r²SCAN+U run on Bi2NiRuO6 [P2_1/c, no. 14] finished: hole effective mass m_h* at 5° from [100] = 10 m_e, m_h* (∥ b) = 26 m_e
r²SCAN run on In2O3 [Pbcn] finished: effective mass of holes in the c direction = 4.4 m_e, effective hole mass parallel to a = 4.4 m_e, m_h* (∥ b) = 5.5 m_e
r²SCAN run on EuCm(PO4)2 [I-4m2, no. 119] finished: hole effective mass in the ab plane = 34 m_e, effective mass of holes in the c direction = 7.3 m_e
r²SCAN+rVV10 run on K2CdZrSe4 [P2/m, no. 10] finished: m_h* (∥ b) = 0.25 m_e, hole effective mass m_h* at 4° from [100] = 0.98 m_e, effective mass of holes at 4° to the ab-plane normal = 4.8 m_e
r²SCAN+rVV10 run on C5H8N2O [P-1, no. 2] finished: hole mass along an axis tilted 29° from [111] = 6.6 m_e, hole mass along an axis tilted 21° from [01−1] = 16 m_e, hole mass along an axis tilted 9° from [1−1−1] = 35 m_e
r²SCAN run on NaMoO3(IO3) [P2_1, no. 4] finished: effective hole mass parallel to a = 1.0 m_e, m_h* (∥ b) = 1.5 m_e
r²SCAN run on Cs2Ru(NO)Cl5·2H2O [P2_1/c, no. 14] finished: m_h* (∥ b) = 14 m_e
r²SCAN+U run on Fe4O5F3 [Pc] finished: hole effective mass m_h* at 20° from [100] = 4.3 m_e, m_h* (∥ b) = 13 m_e, hole mass along an axis tilted 4° from [101] = 13 m_e
r²SCAN run on CaPuO2Br [P2_1/m, no. 11] finished: m_h* (∥ b) = 12 m_e
r²SCAN run on AgVF6 [R-3m, no. 166] finished: hole effective mass in the ab plane = 4.9 m_e, effective mass of holes in the c direction = 16 m_e
r²SCAN+U run on 12R-Ba4CeMn3O12 finished: hole effective mass in the ab plane = 2.2 m_e, effective mass of holes in the c direction = 4.0 m_e
r²SCAN+rVV10 run on C16H16CaO5S [Cmc2_1, no. 36] finished: effective mass of holes in the c direction = 3.7 m_e, m_h* (∥ b) = 4.9 m_e
r²SCAN+U run on SrCo3O(PO4)3 [P21/m] finished: effective mass of holes at 7° to the ab-plane normal = 23 m_e, m_h* (∥ b) = 25 m_e
r²SCAN run on La3EuZr4O14 [R-3m, no. 166] finished: hole effective mass in the ab plane = 7.8 m_e, effective mass of holes in the c direction = 8.9 m_e
r²SCAN+rVV10 run on TlMnPuSe3 [Cmcm, no. 63] finished: effective mass of holes in the c direction = 2.8 m_e, effective hole mass parallel to a = 30 m_e
r²SCAN+rVV10 run on CuClF [Pmmn] finished: effective hole mass parallel to a = 9.7 m_e, effective mass of holes in the c direction = 15 m_e, m_h* (∥ b) = 23 m_e
r²SCAN run on CaLa2O4 [Pnma] finished: effective hole mass parallel to a = 1.7 m_e, m_h* (∥ b) = 1.8 m_e, effective mass of holes in the c direction = 5.3 m_e
r²SCAN+rVV10 run on KCl2 [C2/m] finished: hole mass along an axis tilted 9° from [10−1] = 0.47 m_e, effective mass of holes at 21° to the ab-plane normal = 9.8 m_e, m_h* (∥ b) = 11 m_e
r²SCAN run on LiSi2BO6 [Ibam, no. 72] finished: effective mass of holes in the c direction = 1.8 m_e, m_h* (∥ b) = 3.0 m_e, effective hole mass parallel to a = 13 m_e
r²SCAN run on GdCrON [Pca2_1, no. 29] finished: effective mass of holes in the c direction = 2.5 m_e, effective hole mass parallel to a = 3.1 m_e, m_h* (∥ b) = 8.9 m_e
r²SCAN+rVV10 run on Sn2P2S6 [R-3, no. 148] finished: hole effective mass in the ab plane = 0.71 m_e, effective mass of holes in the c direction = 1.1 m_e
r²SCAN run on CaMg2TcN4 [Pmn2_1, no. 31] finished: effective mass of holes in the c direction = 3.8 m_e, effective hole mass parallel to a = 4.5 m_e, m_h* (∥ b) = 12 m_e
r²SCAN+rVV10 run on Rb3Ca2Br3Cl4 [Immm, no. 71] finished: m_h* (∥ b) = 1.4 m_e
r²SCAN run on Sr4Zr3O10 [Pbca, no. 61] finished: effective hole mass parallel to a = 4.7 m_e, m_h* (∥ b) = 6.8 m_e, effective mass of holes in the c direction = 19 m_e